Simulation summary

formula  space group  system  theory  remark  lowest optical phonon frequency at Γ (imaginary shown as negative) [cm⁻¹]
monoclinic Ag2AuSn4  C2/m  -  DFT-PBEsol  -  36.74
C30H32N2O2  P-1  at 2 GPa  HSE06+D3(BJ)  doubtful: the cell isn't fully relaxed  54.59
cubic Mg2SnSe4  Fd-3m  -  MACE-MPA-0 (machine-learned potential)  -  51.08
Mg2Ga2Sn3  P-1  -  PET-MAD-S 1.6 (machine-learned potential)  doubtful  18.35
trigonal BaHfAs2O8  P-3m1  -  DFT-PBEsol  -  -55.95
hexagonal Sb3Se3O  P63/m  -  SevenNet-0 (machine-learned potential)  -  -57.15
rhombohedral Ti2Co3Zn  R-3m  -  SevenNet-l3i5 (machine-learned potential)  -  -25.13
tetragonal V3Nb5  P4/mmm  -  PET-OMat-S (machine-learned potential)  -  -37.64
orthorhombic IrCuO4  Cmmm  -  HISS  doubtful  -848.3
rhombohedral Mg2Lu2Pt3  R-3m  -  PET-OMat-S (machine-learned potential)  -  57.12
triclinic C10H8Cl2F2N2Pt  P-1  at a pressure of 0.5 GPa  rVV10  -  61.33
Mn5Fe2Ni7  P4/mmm  -  MEAM (force field)  -  57.25
pseudocubic Si3P4  P-43m  -  PET-OMat-S (machine-learned potential)  -  167.4
monoclinic Al2BiO5  C2/c  -  MACE-MPA-0 (machine-learned potential)  -  -130.4
tetragonal Ru2CoAl3  P4/mmm  -  MACE-MPA-0 (machine-learned potential)  -  119.4
orthorhombic Pb2SnHf3O9  Cmmm  -  MACE-MPA-0 (machine-learned potential)  -  -135.9